According to DFT-PBEsol, Bi1 Se3 Tl3 (#160) (remark: doubtful) has a mean high-frequency relative permittivity of 15.98, a mean κ_lat (T = 300 K) of 0.280 W/(m·K), an in-plane (⊥ c) lattice thermal conductivity at 300 K of 0.314 W/(m·K), a lattice thermal conductivity κ_L along c at 300 K of 0.213 W/(m·K), an average lattice thermal conductivity of the isotopically pure crystal at 300 K of 0.281 W/(m·K) and a long-wavelength refractive index n_∞ averaged over polarisation directions of 3.998.

At the DFT-r2SCAN level, Rh1 Ru3 (#194) shows a phonon-limited basal-plane resistivity at 300 K of 9.815 μΩ cm, a phonon resistivity ρ_ph parallel to c at T = 300 K of 7.799 μΩ cm, a λ_ep of 0.464 and a mean free path of electrons at 300 K of 6.825 nm.